First-principles data

| formula | symmetry | method | result |
|---|---|---|---|
| Hg<sub>3</sub>Ca<sub>5</sub> | Fmmm | r2SCAN | cell length a 11.43 angstrom; lattice parameter b 11.46 angstrom; cell parameter along the c axis 15.01 angstrom |
| InMg<sub>3</sub> | P6<sub>3</sub>/mmc | r2SCAN | cell length a 6.264 angstrom; cell parameter along the c axis 5.234 angstrom |